DFT results

BaAu2ZnSn [I-4m2]
functional: DFT (r2SCAN)
mean Bader basin volume (Ba): 26.7 Å³
mean Bader basin volume (Au): 28.2 Å³
mean Bader basin volume (Zn): 17.0 Å³
mean Bader basin volume (Sn): 23.2 Å³

Sr₂LaPtO₆ [No. 225]
functional: DFT (r2SCAN)
mean Bader basin volume (Sr): 18.8 Å³
mean Bader basin volume (La): 16.8 Å³
mean Bader basin volume (Pt): 11.2 Å³
mean Bader basin volume (O): 14.5 Å³